Compound	Space group	System	Method	Remark	Result
Mo(110), with half a layer of O in threefold hollows (2×1)	-	surface Mo atom (bonded to O and 10 Mo, and to Cl of the adsorbate; 1.1 Å below the adsorbate-free surface's top heavy atom; one of 2 alike) beside intact adsorbed HfCl4, coverage 0.89 per nm²	r2SCAN+rVV10	at best metastable, as a reacted form is lower	molybdenum–oxygen bond length 2.20 Å; Mo-Mo bond length (min) 2.55 Å; d_max(Mo–Mo) 3.26 Å; length of the Mo-Cl bond to the adsorbed species 2.65 Å
gas-phase dissociative ionization e⁻ + ZnEtI → ZnI⁺ + C2H5 + 2 e⁻	-	-	r2SCAN-D4//ωB97X-D3(BJ)	not checked against measurements	thermochemical threshold at 0 K 11.09 eV
monoclinic (P21/c) ZrO2 with La on 12.5% of the cation sites, Ce on 6.25% of the cation sites and compensating vacancies on 3.12% of the O sites	-	stress-free, one quasi-random Zr26La4Ce2O62 cell	r2SCAN+rVV10	-	effective coordination number of oxygen 3.3; mean O bond length 2.164 Å
amorphous SiO2 with 4.1 OH per nm²	-	reaction [C5H13O2Si]* + Mo(CO)6 → [C5H13O2Si]Mo(CO)5* + CO at a full inhibitor layer of trimethoxy(propyl)silane (bound by Si(nPr)(OMe)3 + H* → SiC5H13O2* + CH4O; 2.8 per nm²), less one molecule per cell,, 1.45 nm² cell, gas at 10 Pa	transition-state theory on r2SCAN+rVV10	not checked against measurements; one patch of a glass that a learned potential made; the slab has a lower form; with estimated vibrations	log10 of the site-normalized net reaction rate in s⁻¹ at 150 °C, with competing channels neglected -12.1; log10 of the site-normalized net reaction rate in s⁻¹ at 250 °C, with competing channels neglected -10.0; log10 of the site-normalized net reaction rate in s⁻¹ at 350 °C, with competing channels neglected -8.5
Ru(0001), with a full layer of H in fcc hollows	-	Hf atom (in C11H24HfN3, which has no bond to the surface; bonded to 3 N and 5 C) of reacted HfCp(NMe2)3 (turned into C11H24HfN3 (with H from the slab, with no bond to the surface)), coverage 0.99 per nm²	PBEsol ΔSCF on r2SCAN+rVV10 geometries	its lab check passed, but had no case like this; its calibration, in a metal, may not carry over; other products may be lower; the hole is probably overscreened in this small cell; a charge-transfer final state, so the main line may lie higher; less sure for a transition metal in a compound	Hf 4f7/2 binding energy (referenced to the Fermi level, calibrated to one measured line) 16.23 eV
monoclinic HfO₂	-	Mg_Hf, charge state -2, C1 symmetry	RPBE at r2SCAN's lattice	-	mean separation of the defect's magnesium atom from 2 neighbouring oxygen atoms 2.049 Å
unmodified tungsten (110)	-	ordered monolayer of the thiol C10H5F17S (R-SH → RS* + ½ H2, R = 1H,1H,2H,2H-perfluorodecyl), surface density 2.83 molecules per nm², 1 in each cell	r2SCAN+rVV10 on rev-vdW-DF2 geometries	this kind of calculation missed its lab check; such changes were mostly too negative	ΔΦ -0.23 eV
cubic CoSi₂	Fm3̄m, cubic	freestanding (110) thin film (t = 0.75 nm), thickness: 4 atomic layers, top-side adsorbate: ordered Cl at 5 atoms/nm², temperature: 300 K, transport direction: [001]	r2SCAN meta-GGA	not checked against measurements	Sharvin conductance per unit width with E_F shifted by -0.2 eV 4.23 G₀/nm; Sharvin conductance per unit width with E_F shifted by -0.1 eV 4.28 G₀/nm; Sharvin conductance per unit width with E_F shifted by +0.1 eV 3.36 G₀/nm; Sharvin conductance per unit width with E_F shifted by +0.2 eV 3.28 G₀/nm
extra La atom in organosilicate glass (SiCOH) with CH₂ as a quarter of its bridges	-	+1 charge state, average over supercells	r2SCAN+rVV10 on r2SCAN geometries	not checked against measurements; the glass is a bond-switching model; a lower path may be missing; a saddle is unconfirmed	barrier to diffuse 10 Å from its lowest-energy site 2.70 eV
single Cu adatom at an Sn-substituted A-type step of Cu(111), with every second edge atom replaced by Sn	-	-	DFT (PBEsol)	the same calculation in r2SCAN+rVV10 missed its lab check on barriers; the adatom is metastable, as it's lower once it enters or rearranges the surface; the added element's arrangement is assumed	hop barrier on the terrace at the top of the step 0.066 eV; activation energy for adatom hopping along the foot of the step 0.277 eV; step-descent barrier by hopping, from the upper step edge 0.625 eV; saddle-point energy for hopping down the step relative to the terrace-diffusion saddle point 0.598 eV; energy barrier for an adatom at the upper step edge to descend by exchange with a step-edge atom 0.186 eV; saddle-point energy for step descent by exchange relative to the terrace-diffusion saddle point 0.160 eV
the reaction Cu(acac)* → Cu* + acac* on Al-terminated θ-CuAl2(001)	-	acac: acetylacetonate	harmonic transition-state theory on r2SCAN+rVV10//rev-vdW-DF2	the same calculation in rev-vdW-DF2 missed its lab check on barriers; the surface itself rearranges; the saddle has no imaginary mode on a rigid slab	log10(k_1/s⁻¹), forward step, T = 200 °C 9.5; log10(k_1/s⁻¹), forward step, T = 300 °C 10.1; log10(k_1/s⁻¹), forward step, T = 400 °C 10.5; log10(k_rev/s⁻¹) at 300 °C, per site at unit coverages 6.4
adsorbed HCl on β-Si₃N₄(0001) with surface densities of 6.0 nm⁻² OH and 6.0 nm⁻² NH	-	molecularly adsorbed at 0.67 per nm²	r2SCAN+rVV10	the surface is metastable, as it has a lower form	shortest H···O hydrogen-bond distance (adsorbate Cl-H donor) 1.68 Å; largest change in Cl-H bond length on adsorption 0.048 Å
gold cluster (n = 6) on a bare GaAs(110) substrate	-	most stable isomer lying flat on the surface	r2SCAN+rVV10	the flat form isn't level	minimum intra-cluster Au-Au bond length 2.62 Å; distance to the nearest surface As atom 2.42 Å; overall charge state of the cluster from Bader charge analysis -1.20 e; net spin magnetization of the cluster by Hirshfeld partitioning 0.0 μB; adhesion energy relative to the free cluster frozen in its supported geometry (positive = bound) 8.99 eV
InGaZnO₄ in the amorphous state	-	Zn atom (bonded to 5 O; to 4 O without the defect; 3.46 Å from the defect) at interstitial H (charge -1; as H on metal; nearest metals Zn at 1.7 Å, In at 1.9 Å, Zn at 2.7 Å, In at 2.9 Å and Ga at 3.3 Å)	HSE06 on r2SCAN geometries	such values missed their lab check; a learned potential made the glass; usually not the lowest form at this charge; includes a lasting rearrangement of the glass; the sign means little, as η is near 1	C_Q(⁶⁷Zn) 12.6 MHz
aqueous conversion of [VO(C2H5NO2)(OH)2(H2O)2]⁺ (distorted octahedral, singlet, ligand bound by 1 carboxyl O, protonated at amine N) to [VO(C2H5NO2)(OH)2]⁺ (tetrahedral, singlet, ligand bound by 1 carboxyl O, protonated at amine N)	-	balanced by liquid water; ligand, in any protonation state: glycinate	ωB97M-V/SMD//B3LYP-D4 with no outer waters	not checked against measurements	ΔG° at 25 °C -7.3 kJ/mol
isolated neutral K–In atom pair	-	head-on approach along the lowest potential curve found, at the stated c.m. energy	scalar-relativistic ωB97M-V	not checked against measurements	turning-point distance for a collision energy of 1000 eV 0.595 Å; turning-point distance for a collision energy of 3000 eV 0.4029 Å